Computed values

Task: estimate the MACE-MPA-0 (machine-learned potential) result for LaTiPd2 (P4/mmm) (remark: without LO-TO splitting).
Answer: top zone-centre optical mode 179 cm-1

Task: estimate the PBE0 result for HfSnS2Se2 (P-3m1) ((0001) biaxial strain, ε∥ = -1.5%, ε⊥ = 0).
Answer: theoretical minimum direct band gap 2.365 eV

Q: What does HSE06 give for MgInBr2Cl (P4/mmm) ([110] axis strained uniaxially by +2%)?
A: The average volume per atom is 28.4 Å^3/atom.

Task: estimate the PET-MAD-S 1.6 (machine-learned potential) result for Cu6SnWS8 (F-43m).
Answer: arithmetic mean of the Voigt and Reuss shear moduli 24.22 GPa, aggregate Young's modulus Y (VRH) 64.11 GPa, elastic stiffness coefficient c11 81.87 GPa, elastic stiffness coefficient c12 49.90 GPa, elastic stiffness coefficient c44 32.00 GPa and highest Gamma-point phonon wavenumber of the calculated cell 433.9 cm-1